r²SCAN+rVV10 run on Sc5Ge3 (#193) finished: density = 4.61 g/cm³, energy above competing phases = -100 meV/atom, cohesive energy = 5.10 eV/atom, states at Fermi level = 0.54 per eV per atom
r²SCAN run on Ca2ZnSi3 (#69) finished: density = 3.08 g/cm³, energy above competing phases = -1 meV/atom, cohesive energy = 3.77 eV/atom, states at Fermi level = 0.34 per eV per atom
r²SCAN+rVV10 run on Cu3AsTe4 (#121) finished: density = 6.17 g/cm³, energy above competing phases = 9 meV/atom, cohesive energy = 3.21 eV/atom, states at Fermi level = 0.28 per eV per atom
r²SCAN+rVV10 run on phi-AgIn2 (I4/mcm) finished: density = 8.51 g/cm³, energy above competing phases = -14 meV/atom, cohesive energy = 2.87 eV/atom, states at Fermi level = 0.37 per eV per atom
r²SCAN run on Gd11InAl20O48 (#22) finished: density = 5.93 g/cm³, energy above competing phases = 5 meV/atom, cohesive energy = 6.64 eV/atom
r²SCAN+U run on SmCrO3 (Pnma) finished: density = 7.34 g/cm³, energy above competing phases = -99 meV/atom [experiment: density 7.352 g/cm³ (perovskite, from unit-cell volume)]
r²SCAN0 run on Ba24Sr11AlO36 (#6) finished: density = 5.70 g/cm³, energy above competing phases = 58 meV/atom
r²SCAN run on TaRuP (#62) finished: density = 12.42 g/cm³, energy above competing phases = -58 meV/atom, cohesive energy = 6.72 eV/atom, states at Fermi level = 0.20 per eV per atom
r²SCAN+rVV10 run on Zr5In4Al (#123) finished: density = 7.39 g/cm³, energy above competing phases = 11 meV/atom, cohesive energy = 4.88 eV/atom, states at Fermi level = 0.58 per eV per atom
r²SCAN run on Sc3SiS2 (P-3m1) finished: density = 3.35 g/cm³, energy above competing phases = 61 meV/atom, cohesive energy = 5.43 eV/atom, states at Fermi level = 0.33 per eV per atom
r²SCAN run on Ba3Ir2O9 (#167) finished: density = 7.65 g/cm³, energy above competing phases = -27 meV/atom, cohesive energy = 5.19 eV/atom
r²SCAN run on Ag2InGaO4 (#10) finished: density = 7.23 g/cm³, energy above competing phases = 27 meV/atom, cohesive energy = 4.08 eV/atom
r²SCAN run on Sc5C2Br9 (#2) finished: density = 3.79 g/cm³, energy above competing phases = 71 meV/atom, cohesive energy = 4.58 eV/atom
r²SCAN run on NbMo (#221) finished: density = 9.40 g/cm³, energy above competing phases = -2 meV/atom, cohesive energy = 6.14 eV/atom, states at Fermi level = 0.55 per eV per atom
r²SCAN run on Y2Ta3Si4 (#62) finished: density = 8.62 g/cm³, energy above competing phases = -39 meV/atom, cohesive energy = 6.44 eV/atom, states at Fermi level = 0.31 per eV per atom
r²SCAN run on ThMgAu2 (#225) finished: density = 12.04 g/cm³, energy above competing phases = 11 meV/atom, cohesive energy = 4.32 eV/atom, states at Fermi level = 0.48 per eV per atom